Calculated properties

## InSbSe (space group No. 8)
r2SCAN+rVV10 results
formation energy: -0.4 eV per atom

## YbCuBi (space group P63mc)
r2SCAN + SOC results
remark: The undoped crystal's own electrons and holes change the coefficient by 10 μV/K or more up to 10²¹ per cm³ at 300 K, up to 10²¹ at 600 K and up to 10²¹ at 900 K, and the second set's often at heavier doping and lower temperature too. Those values, of which some even have their sign reversed, hang on the overlap, and on giving electrons and holes the same relaxation time. r2SCAN can close a real gap. HSE06 gives these bands no gap
undoped Seebeck coefficient (300 K): -55 μV/K
undoped Seebeck coefficient (600 K): -70 μV/K
undoped Seebeck coefficient (900 K): -73 μV/K

## oldhamite (CaS)
r2SCAN meta-GGA results
rms displacement along one axis at 0 K (Ca): 0.050 Å
rms displacement along one axis at 0 K (S): 0.052 Å

## AgGa(SO4)2 (space group No. 12)
r2SCAN meta-GGA results
theoretical least direct gap: 3.70 eV